First-principles data

the reaction acac* + NH3* → Hacac* + NH2* on Rh(100), Hacac: acetylacetone (enol), acac: acetylacetonate
functional: harmonic transition-state theory on rev-vdW-DF2
remark: this method missed its lab check on barriers
log10(kf/s⁻¹) at 200 °C, per site at unit coverages: 4.0
log10(kf/s⁻¹) at 300 °C, per site at unit coverages: 5.2
log10(kf/s⁻¹) at 400 °C, per site at unit coverages: 6.1
common logarithm of the rate constant of the back reaction in s⁻¹ per site, at 300 °C and unit coverages: 5.3